Computed values

Formula, Symmetry, Case, Theory, Result
Fe4Ir, I4/m, +3% uniaxial strain along [110], HISS, "density of states within about 0.2 eV of the Fermi level 0.272 states/eV per atom; spin polarisation near the Fermi level -29.10 %; largest spin moment on one atom 3.302 μB; energy relative to the unstrained cell -34.05 meV/atom; uniaxial stress, positive in tension -0.889 GPa"
rhombohedral Ge₂HfTi, No. 166, -, PBEsol, density of states within about 0.2 eV of the Fermi level 0.281 states/eV per atom; mean Fermi velocity 3.986 10⁵ m/s; shear modulus (Hill average) 41.50 GPa; Young's modulus (Hill average) 111.8 GPa; elastic constant C11 183.3 GPa; elastic constant C12 73.84 GPa